DFT-r2SCAN gives IrSiSe (P21/c) a bulk modulus of 157 GPa. DFT-r2SCAN predicts that ScHfTi (Ama2) has a ΔHf of 0.05 eV atom⁻¹. DFT-HSE06 predicts that As2O2S (P21/c) has a calculated energy band gap of 3.31 eV. r²SCAN+rVV10 gives the (011) facet of TlCu3In6SiTe13 (P1) a surface energy γ of 0.46 J m-2. Meep, on r²SCAN gives Y2AsBr2 (R-3m) (gap: HSE06, wavelength: 193, period: 100, width: 30, height: 150) an ER of the wire-grid polarizer (WGP) at 193 nm of 40.7 dB and a transmission of the wire grid at 193 nm of 26 %. DFT-r2SCAN gives Pb7Mn2Si6O21 (R3c) a bulk modulus of 54 GPa. DFT-r2SCAN predicts that HoRhGe2 (Immm) has a bulk modulus of 125 GPa. DFT (LDA) predicts that the (130) surface of Mo3C2 (C2/m) has a surface energy γ of 2.79 J m-2.